With HSE06, we obtain for cubic CdMn4Nb [F-43m] a density of states N(E) averaged over approximately E_F ± 0.2 eV of 0.370 states/eV per atom, a spin polarization near E_F of 37.52 % and a highest spin magnetic moment among all atomic sites of 4.067 μB. Calculations on orthorhombic ZnHgCd2S4 [Amm2] with PBEsol0 yield a theoretical direct gap E_g,dir of 2.280 eV. With PBEsol, we obtain for rhombohedral caesium hexachloroniobate(V) (CsNbCl6) [R-3m] (remark: without LO-TO splitting) a highest-frequency Γ mode without LO–TO splitting of 363 1/cm. With r²SCAN, we obtain for monoclinic Mg2CaBaSr2P2As2 [Cm] an average volume per atom of 28 A^3/atom. With BEEF-vdW, we obtain for tetragonal ZnPt2ScLa [I-4m2] a theoretical bandgap of 0.0 eV. With HSE06, we obtain for tetragonal Be2SrP2 [I4/mmm] an enthalpy of formation of -0.8 eV per atom. Calculations on tetragonal AuCo2Hf [P4/mmm] with LDA yield a net magnetization of 0.2 Bohr magnetons per atom. With PET-OMAD-S (machine-learned potential), we obtain for tetragonal Ru2ZrHfAs2 [P-4m2] (remark: without LO-TO splitting) a highest-frequency Γ mode without LO–TO splitting of 206 1/cm. Calculations on monoclinic As4Te5 [P2_1/m] with rVV10 (remark: without LO-TO splitting) yield a highest-frequency Γ mode without LO–TO splitting of 207 1/cm. With HSE06, we obtain for tetragonal Sn2Ag2Ba [I4/mmm] (+1.5% (100) biaxial strain) (remark: without LO-TO splitting) a highest-frequency Γ mode without LO–TO splitting of 149 1/cm. With HISS, we obtain for CsRbSrTe2O8 [R3m] a theoretical direct gap E_g,dir of 5.631 eV. Calculations on Sr2CdI6 [P-31m] (at 1.5 GPa) with HSE06+D3 (remark: without LO-TO splitting) yield a highest-frequency Γ mode without LO–TO splitting of 148 1/cm. With HISS, we obtain for TaCrSiC3 [P3m1] (on the lattice of TaMoSiC3) a density of states N(E) averaged over approximately E_F ± 0.2 eV of 0.194 states/eV per atom, a spin polarization near E_F of 22.41 % and a highest spin magnetic moment among all atomic sites of 2.611 μB. With PBEsol, we obtain for hexagonal Sc2GeC [P6_3/mmc] (remark: without LO-TO splitting) a highest-frequency Γ mode without LO–TO splitting of 580 1/cm. With PBEsol, we obtain for hexagonal AgSr2LiAs2 [P-6m2] a modulus of rigidity (Hill average) of 35.62 GPa, an E_Hill of 86.39 GPa, a C11 of 118.8 GPa, a C12 of 34.83 GPa and a C13 of 24.98 GPa. With HSE06, we obtain for tetragonal AgPtTi4 [P4/mmm] a density of states N(E) averaged over approximately E_F ± 0.2 eV of 0.427 states/eV per atom. Calculations on Ta2AuZn [P4/mmm] with PET-OMat-S (machine-learned potential) yield a bulk modulus K of 168 GPa. With LDA, we obtain for hexagonal Ga5IrZr3 [P-62m] a density of states N(E) averaged over approximately E_F ± 0.2 eV of 0.379 states/eV per atom. Calculations on trigonal Al2GaSc3N6 [P3m1] with HSE06 yield a theoretical direct gap E_g,dir of 4.327 eV. When ZnSnP2 (chalcopyrite, I-42d) is measured, the band gap is 1.45 eV (300 K, direct, undoped). With HSE06, we obtain for chalcopyrite zinc tin diphosphide (at 1 GPa) a theoretical direct gap E_g,dir of 1.792 eV. Calculations on monoclinic AlLaS2 [P2_1/m] with vdW-DF-C09 (remark: doubtful) yield a directional harmonic mean hole mass ⟨1/m_h*⟩⁻¹ of 0.804 m_e. With PBEsol, we obtain for CaAuZn2 [R3m] a Debye temperature from elastic wave velocities of 217.6 K. Calculations on tetragonal AuNiTi2 [P4mm] (+2.4% (100) biaxial strain) with r²SCAN yield a density of states N(E) averaged over approximately E_F ± 0.2 eV of 0.715 states/eV per atom, a mean magnitude of the group velocity on the Fermi surface of 3.031 10⁵ m/s, a ΔE vs. the undeformed cell of 9.703 meV per atom and a ⟨σ_∥⟩ (tension positive) of 4.203 GPa. With HSE06, we obtain for orthorhombic InPt2Zr [Pmmm] a density of states N(E) averaged over approximately E_F ± 0.2 eV of 0.398 states/eV per atom and a mean magnitude of the group velocity on the Fermi surface of 5.444 10⁵ m/s. When unstrained NiSi (Pnma) is measured, the band gap is 0 eV (metallic, no gap). With PBEsol, we obtain for NiSi [Pmmn] (+2.25% shear strain between [001] and [010]) a theoretical bandgap of 0.0 eV. Calculations on tetragonal HfScY [I4mm] with r²SCAN (remark: doubtful) yield an e-ph resistivity at 300 K (I ∥ ab) of 117.7 μΩ cm, a phonon contribution to the c-axis resistivity at 300 K of 266.9 μΩ cm, a dimensionless electron–phonon coupling λ_el-ph of 1.463 and an electronic mean free path at T = 300 K of 1.322 nm. Calculations on rhombohedral TlK2AsCl6 [R3] (+0.8% (11-20) biaxial strain) with HSE06 yield an average volume per atom of 33 A^3/atom. Calculations on monoclinic TlKRb2I4 [P2/m] with PET-MAD-S 1.6 (machine-learned potential) yield a lowest Γ-point phonon frequency excluding acoustic modes (imaginary reported as negative) of 23.22 1/cm. With PBEsol, we obtain for monoclinic InPdAu4 [C2/m] a bulk modulus K of 159 GPa. With r²SCAN+SOC, we obtain for trigonal AlIn2NAs2 [P3m1] an enthalpy of formation of -0.2 eV per atom. With HSE06, we obtain for rhombohedral Al2Ga5P3Sb4 [R3m] (at 4.5 GPa) an average volume per atom of 24 A^3/atom. With PET-OMAD-S (machine-learned potential), we obtain for orthorhombic tricopper germanide (+1% (010) biaxial strain) an average volume per atom of 12 A^3/atom.